DFT results

the protonolysis reaction TaF5 + (CH3)3CNH2 → Ta((CH3)3CNH)F4 + HF in the gas phase was studied in transition-state theory with Eckart tunneling on r2SCAN-D4//ωB97X-D3(BJ) (remark: the same calculation in ωB97M-V missed its lab check on rates; the pair may be trapped as a complex), where its log10(k∞/cm³ molecule⁻¹ s⁻¹) at 100 °C equals -20.7, its log10(k∞/cm³ molecule⁻¹ s⁻¹) at 200 °C equals -19.4, its log10(k∞/cm³ molecule⁻¹ s⁻¹) at 300 °C equals -18.4 and its log10(k∞/cm³ molecule⁻¹ s⁻¹) at 400 °C equals -17.7.

the gas-phase silylation Al(CH3CH(CH3)O)(CH3)2 + Si2H6 → Al(SiH3)(CH3)2 + SiH3OCH(CH3)2 was studied in transition-state theory with Eckart tunneling on ωB97M-V//ωB97X-D3(BJ) (remark: not checked against measurements), where its log10(k∞/cm³ molecule⁻¹ s⁻¹) at 100 °C equals -22.5, its log10(k∞/cm³ molecule⁻¹ s⁻¹) at 200 °C equals -21.1, its log10(k∞/cm³ molecule⁻¹ s⁻¹) at 300 °C equals -20.2 and its log10(k∞/cm³ molecule⁻¹ s⁻¹) at 400 °C equals -19.5.

the silyl-transfer reaction TiCl4 + Si2H6 → Ti(SiH3)Cl3 + SiH3Cl in the gas phase was studied in transition-state theory with Eckart tunneling on PW6B95-D3(BJ)//ωB97X-D3(BJ) (remark: not checked against measurements), where its log10(k∞/cm³ molecule⁻¹ s⁻¹) at 100 °C equals -35.9, its log10(k∞/cm³ molecule⁻¹ s⁻¹) at 200 °C equals -31.3, its log10(k∞/cm³ molecule⁻¹ s⁻¹) at 300 °C equals -28.2 and its log10(k∞/cm³ molecule⁻¹ s⁻¹) at 400 °C equals -26.0.

Within transition-state theory with Eckart tunneling on PW6B95-D3(BJ)//ωB97X-D3(BJ), the gas-phase oxidative addition WCp2 + SiH2Cl2 → WH(SiHCl2)Cp2 (remark: the same calculation in ωB97M-V missed its lab check on rates; part of the path wasn't followed, so the barrier may be higher; needs a change of spin, so may be far slower; overstated, as the saddle lies below the reactants; may be far slower at low pressure; strong spin-orbit coupling is left out) is found to have a log10(k∞/cm³ molecule⁻¹ s⁻¹) at 100 °C on the triplet surface of -13.9, a log10(k∞/cm³ molecule⁻¹ s⁻¹) at 200 °C on the triplet surface of -14.2, a log10(k∞/cm³ molecule⁻¹ s⁻¹) at 300 °C on the triplet surface of -14.4 and a log10(k∞/cm³ molecule⁻¹ s⁻¹) at 400 °C on the triplet surface of -14.5.

Within transition-state theory with Eckart tunneling on PW6B95-D3(BJ)//ωB97X-D3(BJ), the gas-phase reaction Si(OCH3)3(CH2CH2CH3) + Si(O)(OSiH3)3 → Si(OCH3)3(CH2CH2CH2) + Si(OH)(OSiH3)3 (second reactant: a molecular model of a non-bridging oxygen, which is an Si-O radical; surface modeled: silica) (remark: not checked against measurements; overstated, as the saddle lies below the reactants) is found to have a log10(k∞/cm³ molecule⁻¹ s⁻¹) at 100 °C of -13.0, a log10(k∞/cm³ molecule⁻¹ s⁻¹) at 200 °C of -14.0, a log10(k∞/cm³ molecule⁻¹ s⁻¹) at 300 °C of -14.6 and a log10(k∞/cm³ molecule⁻¹ s⁻¹) at 400 °C of -15.0.

Within transition-state theory with Eckart tunneling on PW6B95-D3(BJ)//ωB97X-D3(BJ), the gas-phase reaction HfCp2Cl2 + cyclo[OSiH2OSiH2] → Hf(OSiH2OSiH2Cl)Cp2Cl (second reactant: a molecular model of a siloxane ring of two Si; surface modeled: silica) (remark: not checked against measurements; overstated, as the saddle lies below the reactants) is found to have a log10(k∞/cm³ molecule⁻¹ s⁻¹) at 100 °C of -12.2, a log10(k∞/cm³ molecule⁻¹ s⁻¹) at 200 °C of -12.9, a log10(k∞/cm³ molecule⁻¹ s⁻¹) at 300 °C of -13.3 and a log10(k∞/cm³ molecule⁻¹ s⁻¹) at 400 °C of -13.6.

gas-phase abstraction from MoO2I2 by atomic hydrogen to form MoO2I and HI was studied in transition-state theory with Eckart tunneling on ωB97M-V//ωB97X-D3(BJ) (remark: not checked against measurements; in ωB97M-V at 300 °C it's limited by collisions, so only an upper bound; part of the path wasn't followed, so the barrier may be higher; a far lower saddle may exist; overstated, as the saddle lies below the reactants), where its log10(k∞/cm³ molecule⁻¹ s⁻¹) at 100 °C equals -8.7, its log10(k∞/cm³ molecule⁻¹ s⁻¹) at 200 °C equals -8.6, its log10(k∞/cm³ molecule⁻¹ s⁻¹) at 300 °C equals -8.6 and its log10(k∞/cm³ molecule⁻¹ s⁻¹) at 400 °C equals -8.5.

the silyl-transfer reaction WBr5 + SiH4 → W(SiH3)Br4 + HBr in the gas phase was studied in transition-state theory with Eckart tunneling on ωB97M-V//ωB97X-D3(BJ) (remark: not checked against measurements; a structure keeps a stray imaginary mode; strong spin-orbit coupling is left out), where its log10(k∞/cm³ molecule⁻¹ s⁻¹) at 100 °C equals -26.3, its log10(k∞/cm³ molecule⁻¹ s⁻¹) at 200 °C equals -23.5, its log10(k∞/cm³ molecule⁻¹ s⁻¹) at 300 °C equals -21.6 and its log10(k∞/cm³ molecule⁻¹ s⁻¹) at 400 °C equals -20.2.